First-principles data

Within harmonic transition-state theory on RPBE//rev-vdW-DF2, the reaction Al(C2H5)(Cp)* → Al(Cp)* + C2H5* on Al-terminated γ-TiAl(110) (remark: the saddle has no imaginary mode on a rigid slab) is found to have a log₁₀ of the forward rate constant k_f (s⁻¹) at 200 °C of 12.2, a log₁₀ of the forward rate constant k_f (s⁻¹) at 300 °C of 12.3, a log₁₀ of the forward rate constant k_f (s⁻¹) at 400 °C of 12.3 and a log10 of the site-normalized backward rate constant in s⁻¹ at unit coverages, 300 °C of 8.6. transfer of CH2CHCH2 from adsorbed Mo(CH2CHCH2) to the Mo(110) surface, leaving a Mo adatom was studied in harmonic transition-state theory on r2SCAN+rVV10//rev-vdW-DF2 (remark: the same calculation in rev-vdW-DF2 missed its lab check on barriers), where its log₁₀ of the forward rate constant k_f (s⁻¹) at 200 °C equals 6.8, its log₁₀ of the forward rate constant k_f (s⁻¹) at 300 °C equals 7.8, its log₁₀ of the forward rate constant k_f (s⁻¹) at 400 °C equals 8.5 and its log10 of the site-normalized backward rate constant in s⁻¹ at unit coverages, 300 °C equals 6.5. Within harmonic transition-state theory on r2SCAN+rVV10//rev-vdW-DF2, *Al(C2H5)3F + *RuF4 → *Al(C2H5)2F + *Ru(C2H5)F4 on Al-terminated RuAl(100) (remark: the same calculation in rev-vdW-DF2 missed its lab check on barriers; the barrier may be too low, as DFT didn't follow the whole path) is found to have a log10 of the forward rate constant in s⁻¹ at 200 °C, per site at unit coverages of 0.4, a log10 of the forward rate constant in s⁻¹ at 300 °C, per site at unit coverages of 2.6, a log10 of the forward rate constant in s⁻¹ at 400 °C, per site at unit coverages of 4.2 and a log10 of the site-normalized backward rate constant in s⁻¹ at unit coverages, 300 °C of 1.2. Within harmonic transition-state theory on RPBE//rev-vdW-DF2, the reaction Al(Me-amd)(CH3)* → Al(CH3)* + Me-amd* on Ru(10-15) (Me-amd: N,N'-dimethylacetamidinate) (remark: no saddle, as the path falls straight to the products) is found to have a log₁₀ of the forward rate constant k_f (s⁻¹) at 200 °C of 13.0, a log₁₀ of the forward rate constant k_f (s⁻¹) at 300 °C of 13.1, a log₁₀ of the forward rate constant k_f (s⁻¹) at 400 °C of 13.1 and a log10 of the site-normalized backward rate constant in s⁻¹ at unit coverages, 300 °C of 6.8. Within harmonic transition-state theory on optB88-vdW//rev-vdW-DF2, CNC* dissociation into CN* and C* on Ni(111) (remark: the same calculation in rev-vdW-DF2 missed its lab check on barriers) is found to have a log₁₀ of the forward rate constant k_f (s⁻¹) at 200 °C of 7.3, a log₁₀ of the forward rate constant k_f (s⁻¹) at 300 °C of 8.4, a log₁₀ of the forward rate constant k_f (s⁻¹) at 400 °C of 9.2 and a log10 of the site-normalized backward rate constant in s⁻¹ at unit coverages, 300 °C of 4.4. the reaction Ti(N(CH3)2)2Cl* + AlH(CH3)2Cl* → TiH(N(CH3)2)2Cl* + Al(CH3)2Cl* on Al-terminated Al3Ti(110) was studied in harmonic transition-state theory on rev-vdW-DF2 (remark: this method missed its lab check on barriers; only an estimate, as no saddle converged), where its log10 of the forward rate constant in s⁻¹ at 200 °C, per site at unit coverages equals 7.8, its log10 of the forward rate constant in s⁻¹ at 300 °C, per site at unit coverages equals 8.5 and its log10 of the forward rate constant in s⁻¹ at 400 °C, per site at unit coverages equals 9.1. the surface reaction CCCH2CHO_ads → CH2CHO_ads + C2_ads over W(110) was studied in harmonic transition-state theory on rev-vdW-DF2 (remark: this method missed its lab check on barriers), where its log₁₀ of the forward rate constant k_f (s⁻¹) at 200 °C equals 6.8, its log₁₀ of the forward rate constant k_f (s⁻¹) at 300 °C equals 7.9, its log₁₀ of the forward rate constant k_f (s⁻¹) at 400 °C equals 8.7 and its log10 of the site-normalized backward rate constant in s⁻¹ at unit coverages, 300 °C equals 3.6. Within harmonic transition-state theory on rev-vdW-DF2, CH2N(CH2)CHCH* → CH2NCH2* + C2H2* on Ni-terminated δ-Ni2Si(100) (lattice parameters b < a < c) (remark: this method missed its lab check on barriers) is found to have a log₁₀ of the forward rate constant k_f (s⁻¹) at 200 °C of 4.3, a log₁₀ of the forward rate constant k_f (s⁻¹) at 300 °C of 6.1, a log₁₀ of the forward rate constant k_f (s⁻¹) at 400 °C of 7.3 and a log10 of the site-normalized backward rate constant in s⁻¹ at unit coverages, 300 °C of 4.4. Within harmonic transition-state theory on r2SCAN+rVV10//rev-vdW-DF2, the reaction Cu(hfac)(cod)* + O* → Cu(CF3C(O)CC(CF3)O)(cod)* + OH* on Cu(111) (cod: 1,5-cyclooctadiene, hfac: hexafluoroacetylacetonate) (remark: the same calculation in rev-vdW-DF2 missed its lab check on barriers; the barrier may be too low, as DFT didn't follow the whole path) is found to have a log10 of the forward rate constant in s⁻¹ at 200 °C, per site at unit coverages of 10.8, a log10 of the forward rate constant in s⁻¹ at 300 °C, per site at unit coverages of 11.1, a log10 of the forward rate constant in s⁻¹ at 400 °C, per site at unit coverages of 11.4 and a log10 of the site-normalized backward rate constant in s⁻¹ at unit coverages, 300 °C of 6.0. Within harmonic transition-state theory on RPBE//rev-vdW-DF2, the surface reaction CCHCHCCHO(ads) + O(ads) → CCHCHCCO(ads) + OH(ads) on Rh(211) is found to have a log10 of the forward rate constant in s⁻¹ at 200 °C, per site at unit coverages of -3.4, a log10 of the forward rate constant in s⁻¹ at 300 °C, per site at unit coverages of -0.5, a log10 of the forward rate constant in s⁻¹ at 400 °C, per site at unit coverages of 1.6 and a log10 of the site-normalized backward rate constant in s⁻¹ at unit coverages, 300 °C of -4.1. Within harmonic transition-state theory on r2SCAN+rVV10//rev-vdW-DF2, *SiHN(C(CH3)(NCH3))(CH3) dissociation to *Me-amd + *SiH on the Si termination of RhSi(011) (MnP-type cell with b < a < c) (Me-amd: N,N'-dimethylacetamidinate) (remark: the same calculation in rev-vdW-DF2 missed its lab check on barriers; the saddle has no imaginary mode on a rigid slab) is found to have a log₁₀ of the forward rate constant k_f (s⁻¹) at 200 °C of 3.9, a log₁₀ of the forward rate constant k_f (s⁻¹) at 300 °C of 5.4, a log₁₀ of the forward rate constant k_f (s⁻¹) at 400 °C of 6.4 and a log10 of the site-normalized backward rate constant in s⁻¹ at unit coverages, 300 °C of 8.4. dissociation of adsorbed SiBr2I2 into SiBrI2* and Br* on Si-terminated Mo3Si(110) was studied in harmonic transition-state theory on r2SCAN+rVV10//rev-vdW-DF2 (remark: the same calculation in rev-vdW-DF2 missed its lab check on barriers; no saddle, and the path may rise further), where its log₁₀ of the forward rate constant k_f (s⁻¹) at 200 °C equals 10.0, its log₁₀ of the forward rate constant k_f (s⁻¹) at 300 °C equals 10.5, its log₁₀ of the forward rate constant k_f (s⁻¹) at 400 °C equals 10.8, its log10 of the site-normalized backward rate constant in s⁻¹ at unit coverages, 300 °C equals 6.2 and its log10 of the probability of reaction per surface impingement from the gas at 300 °C equals 0.0.